Formula	Case	Functional	Remark	Result
diffusion of H in bulk bcc Mo	-	RPBE	the same calculation in r2SCAN missed its lab check	migration barrier of the interstitial H 0.16 eV
migration of H atoms along the symmetric Σ7 [-111] tilt grain boundary on the (321) plane in fcc Rh	-	RPBE	the same calculation in r2SCAN missed its lab check	migration barrier of the interstitial H (along [-111]) 0.13 eV; migration barrier of the interstitial H (along [1-45]) 0.23 eV
lattice diffusion of H in fcc Ag	-	DFT-PBEsol	the same calculation in r2SCAN missed its lab check	migration barrier of the interstitial H 0.25 eV
H diffusing along the Rh(111)/TiN(111) CSL interface (Ti termination)	commensurate 16:13 interface supercell, rotated 13.9°, TiN strained -0.4%/-0.4%	DFT (r2SCAN)	this method missed its lab check; an idealized interface	migration barrier of the interstitial H (along [-101]) 0.51 eV; migration barrier of the interstitial H (along [1-21]) 0.51 eV
lattice diffusion of H in Ru	-	RPBE	the same calculation in r2SCAN missed its lab check	migration barrier of the interstitial H 0.49 eV